Calculated properties

| compound | symmetry | system | method | remark | E_surf [J m⁻²] | experiment |
|---|---|---|---|---|---|---|
| galena (PbS) | Fm-3m | (001)-oriented surface, 11.8 Å thick film | LAK | doubtful: it includes the strain energy of another functional's geometry | 0.2 | - |
| orthorhombic PtSi(010) surface | Pnma | 5.5 Å thick film | PET-OMat-S (machine-learned potential) | - | 1.4 | - |
| InGaAlAs3 | Imm2 | (100) surface, 10.3 Å film | MACE-MPA-0 (machine-learned potential) | - | 0.5 | - |
| Mo | Im-3m | (110) surface, 13.4 Å film | spline MEAM (force field) | - | 2.6 | Mo (bcc, Im-3m): mean surface energy 2.2 J/m² |
| anatase-type ZrO2 | I41/amd | (001) surface, 16.2 Å film | SevenNet-0+D3(BJ) (machine-learned potential) | - | 1.3 | ZrO2 (monoclinic, P21/c): mean surface energy 2.9 J/m² (surface enthalpy, hydrated surface, averaged over facets, calorimetry on nanoparticles) |
| zinc-blende CdSe | F-43m | (110) surface, 6.6 Å film | DFT (PBE) | - | 0.3 | - |
| TaNiAl2(100) surface | I-4m2 | 3.8 Å thick film | DFT (PBE) | - | 1.8 | - |
| AgCuSn | I4/mmm | (001) surface, 12.6 Å film | DFT (PBEsol) | - | 0.6 | - |
| Hf2ZrC3(10-10) surface | P-3m1 | 5.7 Å thick film | WC | doubtful: it includes the strain energy of another functional's geometry | 4.1 | - |
| AlBN2(11-20) surface | P3m1 | 8.6 Å thick film | PET-OMat-S (machine-learned potential) | - | 0.9 | - |
| ordered Mg0.5Zn0.5O(100) surface | C2/m | 19.3 Å thick film | AM05 | doubtful: it includes the strain energy of another functional's geometry | 1.0 | - |
| ZnSn2O5(001) surface | Cmcm | 5.2 Å thick film | rigid-ion Morse (force field) | - | 2.0 | - |
| CsBrF6(11-20) surface | R-3 | 4.0 Å thick film | PET-MAD-S 1.6 (machine-learned potential) | - | 0.1 | - |
| monoclinic GaAlO3(100) surface | - | 11.8 Å thick film | DFT (PBE) | - | 0.6 | - |
| Cu4Zn | I4/m | (110) surface, 12.3 Å film | DFT (PBE) | - | 1.5 | - |
| TaNi2(110) surface | I4/mmm | 11.2 Å thick film | DFT (PBE) | - | 2.1 | - |